bare a-InGaZnO₄, Cl atom (bonded to Zn, and to In of the surface) of intact adsorbed ZnCl2, adsorption density 0.86 nm⁻² / PBEsol ΔSCF on r2SCAN+rVV10 geometries (remark: its lab check passed, but had no case like this; one small patch, and a learned potential made the glass) / Cl 2p3/2 core-level binding energy (CLBE, from the surface's pre-adsorption vacuum level, aligned to one measured peak): 204.53 eV